Calculated properties

Calculations on vacancy-assisted Ni migration in VN [#187] (on V's site, paired with a vacancy of V) with r²SCAN (remark: this method missed its lab check) yield an activation energy for diffusion with a frozen-in vacancy concentration of 1.64 eV.

With RPBE on r2SCAN geometries, we obtain for Cr migration by the vacancy mechanism in Pd2Si [P-62m] (on Pd's site, paired with a vacancy of Pd) (remark: the same calculation in r2SCAN missed its lab check) an activation energy for diffusion with a frozen-in vacancy concentration of 0.92 eV.

Calculations on Be migration by the vacancy mechanism in TaC [Fm-3m] (on C's site, paired with a vacancy of C) with RPBE on r2SCAN geometries (remark: the same calculation in r2SCAN missed its lab check) yield an activation energy for diffusion with a frozen-in vacancy concentration of 2.59 eV.

With RPBE on r2SCAN geometries, we obtain for vacancy-assisted Be migration in TiC [#225] (on Ti's site, paired with a vacancy of Ti) (remark: the same calculation in r2SCAN missed its lab check; a lower path may be missing; may be too low, as another hop didn't converge) an activation energy for diffusion with a frozen-in vacancy concentration of 3.39 eV.

Calculations on vacancy-assisted Y migration in HfB2 [#191] (on Hf's site, paired with a vacancy of Hf) with PBEsol on r2SCAN geometries (remark: the same calculation in r2SCAN missed its lab check; may not be converged with the cell's size) yield an activation energy for diffusion with a frozen-in vacancy concentration of 6.80 eV.

Calculations on vacancy-assisted Zn migration in Ta2C [#164] (on Ta's site, paired with a vacancy of Ta) with r²SCAN (remark: this method missed its lab check) yield an activation energy for diffusion with a frozen-in vacancy concentration of 2.83 eV.

With optB86b-vdW on r2SCAN geometries, we obtain for vacancy-assisted K migration in ZrB2 [#191] (on Zr's site, paired with a vacancy of Zr) (remark: the same calculation in r2SCAN missed its lab check; may not be converged with the cell's size) an activation energy for diffusion with a frozen-in vacancy concentration of 5.26 eV.

Calculations on vacancy-assisted Hf migration in V2AlC [#194] (on Al's site, paired with a vacancy of Al) with PBEsol on r2SCAN geometries (remark: the same calculation in r2SCAN missed its lab check) yield an activation energy for diffusion with a frozen-in vacancy concentration of 0.86 eV.